Calculated properties

compound  space group  system  functional  remark  result
Mg5PdIn2  I4/mmm  under biaxial strain of +0.5% in the (001) plane  HSE06  doubtful  density of states N(E) averaged over approximately EF ± 0.2 eV 0.356 states/eV per atom
NbW7  P4/mmm  -  WC  -  density of states N(E) averaged over approximately EF ± 0.2 eV 0.380 states/eV per atom
ScIn2Te4  R-3m  -  rev-vdW-DF2  -  density of states N(E) averaged over approximately EF ± 0.2 eV 0.460 states/eV per atom
GdPd2Si2  I4/mmm  -1.5% [001] uniaxial strain  GGA-PBEsol  -  density of states N(E) averaged over approximately EF ± 0.2 eV 0.527 states/eV per atom; spin polarization around the Fermi energy -12.85 %; largest local spin magnetic moment μ_spin 7.004 μ_B; strain energy 1.684 meV atom⁻¹; uniaxial stress σ (positive in tension) -1.866 GPa